transition-state theory on optB88-vdW//r2SCAN+rVV10 (no better than guessing on published processes) gives the initial uptake of MoO2Cl2 with no inhibitor on bare Mo(110) versus 4H-SiC(0001), with one H on each top Si atom (precursor supplied at 10 Pa) (remark: r2SCAN+rVV10 missed its lab check on sticking probabilities; first steps on ideal surfaces, not a film's selectivity; the limits are for a further step that takes 1 s or no time; this approach missed its lab check on selectivity; uptake on Mo(110) may be too high) a lower limit of log10 of the uptake rate on Mo(110) over that on H-terminated SiC (400 °C) of 11.0, a lower limit of log10 of the uptake rate on Mo(110) over that on H-terminated SiC (550 °C) of 9.8, a upper limit of log10 of the uptake rate on Mo(110) over that on H-terminated SiC (400 °C) of 12.5 and a upper limit of log10 of the uptake rate on Mo(110) over that on H-terminated SiC (550 °C) of 13.3.